Computed values

| Compound | Space group | Case | Functional | Remark | Result |
|---|---|---|---|---|---|
| α-Ga2O3 | - | Ni dopant on a Ga site (NiGa), 1 × 10^20 defects per cm^3, each with charge -1 and 2 unpaired electrons, no phonon scattering by free carriers | r²SCAN + T-matrix and Boltzmann transport | this method missed its lab check on dopants that give free carriers; leaves out scattering by the defect's spin or reorientation | mean phonon-defect scattering rate from the mass change alone (1.5 THz) 0.0061 ns⁻¹; mean phonon-defect scattering rate from the mass change alone (2 THz) 0.021 ns⁻¹; mean phonon-defect scattering rate from the mass change alone (3 THz) 0.15 ns⁻¹; mean phonon-defect scattering rate from the mass change alone (4 THz) 0.96 ns⁻¹; mean phonon-defect scattering rate from the mass change alone (6 THz) 2.7 ns⁻¹; mean phonon-defect scattering rate from the mass change alone (8 THz) 3.8 ns⁻¹ |
| GaInO4Zn | R3m | Si dopant on a Zn site (SiZn), modeled as ordered, q = +2 defects at 1E20/cm³, no phonon scattering by electrons or holes | r²SCAN + T-matrix and Boltzmann transport | this method missed its lab check on dopants that give free carriers; the real, disordered material conducts heat much less well | mean phonon-defect scattering rate from the mass change alone (1.5 THz) 0.16 ns⁻¹ |
| bixbyite In2O3 | Ia-3 | N dopant on an O site (NO), -1 charge state, 1 × 10²⁰ defects per cm³, excluding phonon scattering by free carriers | PBEsol (partly with r²SCAN force constants) + T-matrix and Boltzmann transport | the same calculation in r2SCAN missed its lab check on dopants that give free carriers | mean phonon-defect scattering rate from the mass change alone (0.5 THz) 5e-06 ns⁻¹; mean phonon-defect scattering rate from the mass change alone (1 THz) 7.6e-05 ns⁻¹; mean phonon-defect scattering rate from the mass change alone (1.5 THz) 0.00037 ns⁻¹; mean phonon-defect scattering rate from the mass change alone (2 THz) 0.0012 ns⁻¹; mean phonon-defect scattering rate from the mass change alone (3 THz) 0.0037 ns⁻¹; mean phonon-defect scattering rate from the mass change alone (4 THz) 0.0047 ns⁻¹ |